Relaxed structures from a DFT study of S on N's site at the threading mixed (a+c) dislocation in AlN (P63mc)

They can include metastable forms and reference structures, such as a clean host or a free molecule. Learned potentials proposed many of the starting structures, and made any amorphous part.

The defect in the dipole's cell (Al336N335S, net moment 1 μB), relaxed in r2SCAN:
672
Lattice="18.421 -18.8895 1.8583 18.7425 18.8895 -2.6399 0 0 9.9566" pbc="T T T"
N 16.733 11.733 -1.456
N 22.903 11.658 -1.543
Al 27.485 7.238 -1.415
N 19.846 11.696 -1.416
Al 25.939 9.857 -1.271
N 21.581 14.377 -1.268
N 15.41 14.475 -1.264
N 18.515 14.417 -1.216
Al 26.062 4.585 -1.051
Al 24.432 7.213 -1.084
Al 13.511 9.931 -1.147
Al 15.115 7.2 -0.997
Al 22.878 9.875 -0.999
Al 24.468 12.523 -1.016
N 20.406 17.1 -0.955
Al 18.261 7.214 -0.883
Al 21.366 7.205 -0.911
Al 16.666 9.914 -0.932
Al 19.792 9.895 -0.885
Al 15.17 12.634 -0.893
N 17.326 17.156 -0.924
Al 27.894 2.034 -0.77
Al 16.832 4.516 -0.799
Al 19.953 4.521 -0.771
Al 23.029 4.526 -0.846
Al 18.318 12.598 -0.773
Al 21.417 12.571 -0.813
Al 24.835 1.862 -0.681
Al 34.518 0.997 -0.61
Al 31.427 1.238 -0.638
Al 18.673 1.822 -0.582
Al 21.757 1.825 -0.608
Al 20.099 15.286 -0.553
Al 29.587 -0.478 -0.504
Al 17.016 15.331 -0.542
Al 23.564 -0.869 -0.393
Al 26.628 -0.778 -0.391
N 31.861 4.669 -0.316
Al 18.92 18.011 -0.247
Al 9.444 0.453 -0.071
Al 33.412 3.708 -0.09
N 30.403 -4.335 0.005
N 7.097 4.411 -0.013
Al 28.643 -3.496 0.052
Al 6.559 0.778 0.06
Al 3.506 0.869 0.074
Al 13.178 -3.683 0.233
N 28.971 4.648 0.318
N 8.833 7.09 0.299
Al 5.433 3.536 0.393
N 10.399 9.895 0.446
Al 30.37 -6.203 0.503
N 10.378 4.266 0.48
N 27.435 7.254 0.464
N 8.725 -4.668 0.634
Al 8.623 3.432 0.604
N 25.898 9.884 0.613
Al 11.769 -6.375 0.707
Al 30.54 3.882 0.72
Al 7.194 6.202 0.701
N 11.967 7.11 0.651
N 7.177 -7.276 0.791
N 26.047 4.563 0.829
N 24.411 7.214 0.803
N 13.53 9.928 0.769
Al 29.013 6.406 0.879
N 15.13 7.188 0.915
N 22.852 9.891 0.893
N 24.417 12.562 0.871
Al 10.257 -9.022 0.973
Al 10.278 -3.874 1.001
N 32.671 -1.558 0.972
N 13.677 4.41 0.963
N 23.038 4.512 1.045
Al 10.364 6.121 1.041
N 18.27 7.209 1.021
N 21.363 7.203 0.984
Al 27.471 9.01 1.037
N 16.671 9.923 0.975
N 19.783 9.906 1.014
N 15.165 12.659 1.011
Al 32.349 -3.394 1.132
N 27.938 1.956 1.113
N 16.853 4.495 1.109
N 19.969 4.508 1.129
N 18.296 12.621 1.129
N 21.38 12.599 1.083
Al 8.749 -6.416 1.203
N 5.833 -4.576 1.171
N 24.86 1.832 1.217
Al 11.938 8.967 1.193
N 34.518 1.036 1.295
N 31.443 1.367 1.255
N 12.5 1.611 1.327
N 15.602 1.763 1.312
N 18.695 1.803 1.32
N 21.78 1.807 1.292
Al 25.979 6.351 1.303
N 20.037 15.323 1.344
N 16.939 15.359 1.349
N 29.564 -0.528 1.36
Al 27.615 3.748 1.383
Al 13.557 6.257 1.418
Al 24.409 8.988 1.37
Al 13.52 11.769 1.365
N 7.801 -1.97 1.501
N 20.507 -0.904 1.525
N 23.581 -0.891 1.505
N 26.632 -0.817 1.492
Al 12.158 3.44 1.539
Al 22.925 6.31 1.542
Al 15.082 9.019 1.465
Al 22.916 11.654 1.546
N 4.737 -1.835 1.613
N 11.319 -1.334 1.631
N 14.348 -0.995 1.633
N 17.429 -0.917 1.564
Al 24.607 3.641 1.634
Al 16.715 6.315 1.599
Al 19.837 6.314 1.635
Al 18.225 9.014 1.59
Al 21.334 8.992 1.557
Al 16.7 11.725 1.622
N 18.864 18.052 1.649
N 22.325 -14.39 1.716
N 19.21 -14.338 1.734
Al 7.393 -3.751 1.732
N 19.227 -3.612 1.747
N 22.313 -3.613 1.722
Al 34.287 -0.795 1.663
Al 15.318 3.584 1.716
Al 21.542 3.616 1.749
Al 19.836 11.687 1.664
Al 15.274 14.459 1.737
N 25.413 -3.578 1.771
Al 31.324 -0.522 1.799
N 9.416 0.485 1.792
Al 18.446 3.616 1.774
N 33.385 3.785 1.779
Al 21.558 14.357 1.815
N 16.153 -14.271 1.891
N 20.93 -11.689 1.873
N 24.076 -11.742 1.93
N 22.542 -9.023 1.93
N 20.929 -6.318 1.869
N 24.051 -6.321 1.903
N 16.167 -3.634 1.86
N 6.566 0.818 1.949
Al 23.361 0.927 1.929
Al 26.465 1.016 1.871
Al 29.593 1.397 1.917
Al 18.466 14.392 1.854
Al 18.855 -17.975 1.966
N 17.833 -11.647 1.973
N 19.425 -8.994 1.956
N 25.685 -9.038 2.049
N 17.836 -6.31 1.957
Al 4.409 -3.644 1.991
N 28.581 -3.466 1.951
Al 14.124 0.835 2.008
N 3.521 0.897 1.972
Al 17.19 0.9 1.988
Al 20.272 0.91 1.969
Al 33.052 2 2.046
N 16.339 -8.984 2.128
N 27.2 -6.286 2.067
N 13.151 -3.76 2.099
Al 28.261 -1.608 2.133
Al 17.292 17.119 2.147
Al 20.374 17.074 2.119
Al 20.735 -15.297 2.222
N 14.764 -11.614 2.244
N 14.776 -6.344 2.181
Al 19.003 -1.801 2.203
Al 22.079 -1.795 2.173
Al 25.162 -1.75 2.179
Al 11.175 0.522 2.177
Al 17.667 -15.255 2.306
Al 15.94 -1.824 2.28
Al 9.488 -1.484 2.334
Al 6.351 -1.018 2.285
Al 3.255 -0.924 2.349
N 5.454 3.571 2.3
Al 22.471 -12.621 2.426
N 13.266 -8.976 2.445
N 30.417 -6.243 2.38
Al 17.729 -4.508 2.448
Al 20.791 -4.508 2.369
Al 23.89 -4.498 2.386
Al 12.897 -1.97 2.394
Al 19.372 -12.582 2.454
Al 20.978 -9.906 2.51
Al 19.397 -7.203 2.52
Al 22.495 -7.216 2.487
Al 27.022 -4.437 2.455
N 8.638 3.437 2.495
N 30.409 3.715 2.489
Al 16.317 -12.538 2.643
Al 17.897 -9.882 2.617
Al 24.097 -9.937 2.552
Al 25.631 -7.209 2.589
N 11.717 -6.345 2.586
N 7.219 6.219 2.61
N 11.724 -11.6 2.661
Al 27.242 -9.958 2.745
Al 16.34 -7.207 2.689
Al 14.715 -4.554 2.65
Al 8.196 1.594 2.653
Al 5.117 1.742 2.663
Al 2.037 1.801 2.672
N 10.149 -3.662 2.771
Al 31.96 4.605 2.802
N 28.955 6.371 2.758
Al 14.838 -9.86 2.876
N 10.206 -8.997 2.854
Al 28.801 -7.142 2.853
Al 30.396 -4.397 2.889
N 27.424 8.985 2.92
Al 13.292 -12.488 3.031
Al 13.296 -7.212 3.008
N 32.173 -3.47 2.994
N 10.418 6.121 2.964
N 8.692 -6.362 3.082
Al 11.706 -4.557 3.103
Al 7.099 4.372 3.05
N 11.973 8.957 3.11
N 27.518 3.678 3.247
N 25.927 6.319 3.189
Al 11.789 -9.856 3.262
N 13.586 6.243 3.328
N 24.373 8.971 3.259
N 13.539 11.814 3.281
Al 10.265 -7.25 3.449
N 12.142 3.449 3.431
Al 29.081 4.629 3.429
N 22.886 6.287 3.436
Al 8.803 7.08 3.361
N 15.098 9.025 3.373
N 22.901 11.658 3.435
N 24.544 3.603 3.525
N 16.711 6.303 3.503
N 19.814 6.298 3.535
N 18.223 9.016 3.493
N 21.316 8.985 3.453
Al 10.368 9.896 3.512
N 16.712 11.755 3.53
N 7.29 -3.665 3.597
N 34.218 -0.781 3.552
N 15.298 3.562 3.622
N 21.496 3.585 3.647
Al 10.419 4.295 3.565
Al 27.484 7.241 3.564
N 19.841 11.699 3.563
N 31.293 -0.551 3.673
N 18.413 3.591 3.677
Al 11.949 7.127 3.712
Al 25.938 9.858 3.707
N 21.58 14.378 3.709
N 15.383 14.548 3.669
Al 8.842 -4.626 3.752
N 23.314 0.889 3.83
N 26.417 0.977 3.771
N 29.545 1.338 3.803
Al 13.497 9.958 3.82
N 18.514 14.421 3.756
N 18.866 -17.947 3.866
Al 7.223 -7.257 3.889
N 4.337 -3.597 3.881
N 14.098 0.799 3.903
N 17.156 0.866 3.887
N 20.23 0.877 3.87
N 33.033 2.045 3.924
Al 26.061 4.588 3.925
Al 24.431 7.214 3.894
Al 32.615 -1.702 4.047
N 28.21 -1.63 4.027
Al 13.654 4.455 4.024
Al 15.111 7.209 3.978
Al 16.655 9.929 4.044
Al 22.876 9.875 3.979
Al 24.467 12.523 3.961
N 20.406 17.103 4.021
N 20.749 -15.27 4.124
N 18.962 -1.835 4.102
N 22.04 -1.827 4.074
N 25.126 -1.785 4.081
N 11.156 0.552 4.051
Al 23.028 4.528 4.131
Al 18.257 7.218 4.095
Al 21.364 7.206 4.067
Al 19.789 9.898 4.092
Al 15.143 12.694 4.067
N 17.328 17.168 4.051
N 17.67 -15.225 4.201
N 15.898 -1.864 4.175
N 9.431 -1.381 4.235
N 6.292 -0.963 4.187
N 3.196 -0.877 4.248
Al 27.895 2.042 4.205
Al 16.83 4.519 4.179
Al 19.951 4.523 4.207
Al 18.313 12.604 4.203
Al 21.415 12.572 4.165
N 19.37 -12.563 4.35
N 22.482 -12.598 4.328
Al 5.843 -4.598 4.269
N 17.684 -4.537 4.341
N 20.756 -4.531 4.268
N 23.856 -4.521 4.291
N 12.878 -2.025 4.272
Al 31.418 1.231 4.333
Al 24.83 1.867 4.294
N 20.97 -9.899 4.409
N 19.37 -7.212 4.416
N 22.481 -7.225 4.39
N 26.953 -4.45 4.366
Al 34.494 0.975 4.356
Al 12.501 1.679 4.398
Al 15.585 1.795 4.386
Al 18.671 1.823 4.396
Al 21.755 1.826 4.37
Al 17.025 15.344 4.417
Al 20.102 15.288 4.421
N 16.299 -12.514 4.528
N 17.874 -9.875 4.509
N 24.105 -9.932 4.458
N 25.631 -7.217 4.499
N 14.652 -4.59 4.534
Al 29.56 -0.474 4.454
N 8.145 1.658 4.543
Al 17.384 -17.037 4.594
N 16.297 -7.22 4.578
N 29.988 -4.481 4.615
Al 28.513 -3.45 4.633
Al 7.746 -2.044 4.6
Al 17.411 -0.892 4.643
Al 20.484 -0.884 4.603
Al 23.555 -0.867 4.586
Al 26.615 -0.771 4.552
N 1.99 1.843 4.571
N 5.074 1.789 4.562
N 27.262 -9.974 4.66
Al 4.704 -1.867 4.691
Al 11.29 -1.213 4.726
Al 14.334 -0.951 4.709
N 31.879 4.68 4.666
Al 18.925 18.016 4.731
Al 19.247 -14.373 4.817
Al 22.345 -14.42 4.79
N 14.799 -9.865 4.762
N 28.794 -7.184 4.77
Al 19.211 -3.595 4.827
Al 22.283 -3.595 4.797
Al 25.375 -3.557 4.836
N 13.249 -12.503 4.909
N 13.239 -7.239 4.891
Al 20.919 -6.306 4.946
Al 16.165 -3.608 4.946
Al 9.443 0.453 4.908
Al 33.414 3.698 4.89
Al 16.212 -14.312 4.982
Al 24.071 -11.754 4.998
Al 20.944 -11.702 4.952
Al 19.436 -8.993 5.037
Al 22.537 -9.022 5.004
Al 17.841 -6.298 5.04
Al 24.028 -6.309 4.973
N 11.621 -4.637 4.97
Al 6.557 0.778 5.038
N 7.097 4.411 4.966
Al 17.869 -11.662 5.06
N 11.741 -9.878 5.142
Al 25.668 -9.037 5.111
Al 27.175 -6.244 5.118
Al 3.501 0.867 5.051
Al 16.367 -8.981 5.217
Al 13.178 -3.683 5.211
Al 14.822 -11.633 5.336
N 10.207 -7.281 5.328
Al 14.797 -6.323 5.276
N 28.973 4.661 5.289
N 8.835 7.091 5.279
Al 5.432 3.535 5.371
N 27.435 7.258 5.443
N 10.405 9.904 5.43
Al 13.311 -8.987 5.539
Al 30.32 -6.081 5.481
N 10.378 4.266 5.459
N 8.725 -4.668 5.612
Al 8.623 3.432 5.582
N 11.968 7.112 5.63
N 25.898 9.885 5.591
Al 11.769 -6.375 5.685
Al 30.545 3.899 5.675
Al 7.194 6.202 5.679
N 13.539 9.925 5.737
Al 11.787 -11.624 5.759
N 7.176 -7.275 5.769
N 26.044 4.571 5.805
N 24.41 7.216 5.78
N 24.419 12.562 5.849
N 13.677 4.41 5.941
Al 29.015 6.414 5.856
N 15.131 7.187 5.891
N 22.853 9.891 5.871
Al 10.257 -9.021 5.951
Al 10.278 -3.874 5.978
N 32.667 -1.551 5.97
N 23.035 4.515 6.023
Al 10.365 6.121 6.019
N 18.269 7.209 5.998
N 21.363 7.204 5.962
Al 27.472 9.012 6.016
N 16.672 9.924 5.951
N 19.784 9.905 5.991
N 15.189 12.698 5.985
N 5.833 -4.576 6.149
N 27.939 1.981 6.088
N 16.852 4.495 6.086
N 19.969 4.508 6.106
N 18.308 12.624 6.107
N 21.385 12.599 6.061
Al 8.748 -6.415 6.181
N 31.46 1.391 6.224
N 24.849 1.845 6.192
Al 11.944 8.969 6.168
N 29.548 -0.434 6.323
N 34.521 1.05 6.26
N 12.5 1.611 6.305
N 15.602 1.763 6.29
N 18.694 1.803 6.298
N 21.778 1.807 6.271
Al 25.978 6.356 6.281
Al 24.409 8.989 6.349
Al 13.563 11.745 6.331
N 20.065 15.327 6.32
N 17.019 15.374 6.324
Al 32.436 -3.35 6.372
N 26.608 -0.78 6.447
Al 27.615 3.766 6.357
Al 13.558 6.257 6.395
Al 15.087 9.013 6.442
N 17.333 -16.999 6.488
N 7.8 -1.97 6.479
N 17.428 -0.917 6.543
N 20.506 -0.903 6.504
N 23.579 -0.891 6.485
Al 12.158 3.44 6.517
Al 22.924 6.312 6.52
Al 21.335 8.991 6.535
Al 22.919 11.653 6.524
N 4.737 -1.835 6.591
N 11.319 -1.333 6.609
N 14.347 -0.995 6.611
Al 34.297 -0.773 6.633
Al 24.603 3.65 6.613
Al 16.715 6.313 6.577
Al 19.837 6.314 6.613
Al 18.227 9.012 6.567
Al 16.715 11.722 6.591
Al 19.843 11.684 6.642
N 18.888 18.06 6.629
N 22.323 -14.392 6.694
N 19.207 -14.342 6.712
Al 7.393 -3.75 6.71
N 19.225 -3.612 6.726
N 22.306 -3.611 6.701
Al 15.318 3.584 6.694
Al 21.541 3.617 6.727
N 20.927 -6.317 6.847
N 16.166 -3.634 6.838
N 25.41 -3.587 6.758
Al 31.311 -0.492 6.761
N 9.416 0.485 6.77
Al 26.454 1.054 6.839
Al 18.445 3.616 6.752
N 33.387 3.786 6.762
Al 18.514 14.392 6.837
Al 21.574 14.356 6.795
Al 15.444 14.457 6.803
Al 18.845 -17.98 6.943
N 16.152 -14.275 6.868
N 20.929 -11.69 6.851
N 24.075 -11.745 6.907
N 19.425 -8.995 6.934
N 22.542 -9.025 6.908
N 17.836 -6.31 6.935
N 24.046 -6.323 6.882
S 28.796 -3.514 6.949
N 6.566 0.818 6.927
N 3.521 0.898 6.949
Al 20.271 0.911 6.948
Al 23.359 0.929 6.908
Al 29.624 1.489 6.911
N 17.833 -11.648 6.951
N 25.683 -9.05 7.023
N 27.179 -6.292 7.046
Al 4.41 -3.644 6.968
Al 14.124 0.835 6.986
Al 17.19 0.9 6.966
Al 33.062 2.002 7.028
N 16.34 -8.982 7.106
N 13.152 -3.759 7.077
Al 17.326 17.132 7.129
Al 20.39 17.075 7.1
Al 20.732 -15.299 7.2
N 14.768 -11.61 7.221
N 14.777 -6.343 7.16
Al 19.003 -1.8 7.182
Al 22.077 -1.793 7.153
Al 25.162 -1.746 7.158
Al 28.226 -1.379 7.16
Al 11.175 0.522 7.155
Al 17.664 -15.262 7.282
Al 20.787 -4.508 7.348
Al 15.939 -1.824 7.258
Al 9.488 -1.484 7.312
Al 6.352 -1.017 7.263
Al 3.256 -0.923 7.326
N 5.454 3.572 7.278
Al 19.371 -12.584 7.432
Al 22.47 -12.623 7.404
N 13.268 -8.975 7.423
Al 17.728 -4.508 7.427
Al 23.872 -4.5 7.362
Al 12.897 -1.97 7.372
N 30.396 3.689 7.445
Al 20.977 -9.907 7.488
Al 24.095 -9.943 7.529
Al 19.396 -7.203 7.498
Al 22.491 -7.218 7.465
N 30.45 -6.179 7.459
N 8.638 3.438 7.473
Al 16.317 -12.541 7.62
N 11.728 -11.596 7.639
Al 17.897 -9.883 7.595
Al 25.62 -7.234 7.558
N 11.718 -6.345 7.564
Al 14.715 -4.554 7.629
Al 26.894 -4.519 7.56
Al 8.196 1.595 7.631
Al 5.117 1.742 7.641
N 7.22 6.221 7.588
Al 27.246 -9.956 7.722
Al 16.341 -7.206 7.667
N 10.151 -3.661 7.749
Al 2.039 1.802 7.65
N 28.957 6.362 7.737
N 10.207 -8.996 7.832
Al 28.814 -7.129 7.819
Al 31.95 4.591 7.775
Al 14.839 -9.858 7.855
N 10.419 6.122 7.942
N 27.426 8.982 7.899
Al 13.298 -12.482 8.011
Al 13.297 -7.211 7.986
Al 7.1 4.373 8.028
N 8.694 -6.362 8.06
Al 11.707 -4.557 8.08
Al 30.809 -4.393 8.132
N 11.979 8.956 8.086
Al 11.79 -9.854 8.239
N 27.518 3.675 8.226
N 25.927 6.317 8.167
N 24.374 8.97 8.237
N 13.589 11.765 8.24
N 32.437 -3.338 8.256
N 13.587 6.241 8.306
Al 8.805 7.081 8.34
Al 10.266 -7.249 8.427
N 12.142 3.448 8.41
Al 29.083 4.62 8.414
N 22.888 6.285 8.414
N 15.108 9.01 8.353
N 21.319 8.984 8.431
N 34.281 -0.728 8.524
N 24.545 3.6 8.505
Al 10.419 4.295 8.543
N 16.714 6.298 8.482
N 19.817 6.295 8.513
N 18.23 9.008 8.47
Al 10.376 9.894 8.489
N 7.294 -3.664 8.575
N 31.313 -0.532 8.633
N 15.299 3.561 8.601
N 21.498 3.583 8.625
Al 8.845 -4.626 8.73
N 26.422 0.97 8.744
N 18.415 3.589 8.656
Al 11.95 7.123 8.69
N 18.867 -17.944 8.844
N 20.232 0.876 8.849
N 23.317 0.888 8.809
N 29.557 1.349 8.802
Al 7.225 -7.257 8.867
N 4.347 -3.596 8.858
N 14.099 0.799 8.881
N 17.157 0.865 8.865
N 33.042 2.051 8.912
N 28.228 -1.623 9.048
Al 32.703 -1.596 9.04
N 11.157 0.552 9.029
Al 13.654 4.453 9.002
N 20.749 -15.269 9.102
N 18.965 -1.835 9.08
N 22.047 -1.829 9.054
N 25.143 -1.788 9.058
N 17.67 -15.222 9.177
Al 5.849 -4.598 9.248
N 20.766 -4.531 9.247
N 15.899 -1.864 9.154
N 9.433 -1.381 9.214
N 6.296 -0.962 9.165
N 3.206 -0.875 9.226
N 19.369 -12.562 9.328
N 22.482 -12.598 9.307
N 17.687 -4.537 9.32
N 23.888 -4.52 9.268
N 12.879 -2.026 9.251
N 20.971 -9.898 9.387
N 24.106 -9.932 9.436
N 19.371 -7.211 9.394
N 22.485 -7.222 9.369
N 27.052 -4.463 9.442
Al 12.502 1.679 9.376
Al 15.586 1.794 9.365
N 16.298 -12.514 9.506
N 17.874 -9.875 9.487
N 25.636 -7.223 9.472
N 14.653 -4.591 9.512
N 8.147 1.659 9.521
N 1.997 1.846 9.549
N 5.078 1.79 9.54
Al 17.386 -17.032 9.57
N 27.266 -9.967 9.639
N 16.297 -7.221 9.556
Al 7.748 -2.045 9.579
Al 17.413 -0.893 9.621
Al 20.488 -0.886 9.582
N 14.797 -9.868 9.741
N 28.815 -7.162 9.731
Al 4.71 -1.867 9.67
Al 11.291 -1.213 9.705
Al 14.335 -0.952 9.687
Al 19.247 -14.372 9.795
Al 22.346 -14.419 9.769
Al 19.216 -3.596 9.806
Al 22.297 -3.596 9.777
Al 25.404 -3.549 9.841
N 13.244 -12.512 9.889
Al 20.944 -11.702 9.93
N 13.239 -7.24 9.87
Al 20.921 -6.307 9.926
N 11.621 -4.637 9.948
Al 16.166 -3.608 9.924
Al 16.213 -14.31 9.962
Al 24.071 -11.754 9.978
Al 17.868 -11.661 10.038
Al 19.436 -8.992 10.016
Al 22.537 -9.021 9.983
Al 17.842 -6.298 10.019
Al 24.034 -6.31 9.954
N 11.741 -9.881 10.121
Al 25.666 -9.04 10.096
Al 27.176 -6.283 10.125
Al 16.366 -8.983 10.195
Al 14.819 -11.637 10.316
N 10.208 -7.282 10.306
Al 14.797 -6.324 10.254
Al 13.311 -8.988 10.518
Al 11.785 -11.627 10.739
N 17.347 -16.986 11.468
